First-principles data

(010)-oriented MgHg2Se3 surface [#44]
functional: the study of adsorption in HSE06+D4 (starting from r2SCAN+rVV10's structures)
ΔE_ads of O (HSE06-D4): 1.92 eV
ΔE_ads of S (HSE06-D4): 0.88 eV
difference in adsorption energies ΔE_ads(O) − ΔE_ads(S) from D4-corrected HSE06: 1.045 eV

Bi7Ru16VO48 [P-31m]
functional: DFT (r2SCAN)
modulus of rigidity (G): 63 GPa
E-modulus: 167 GPa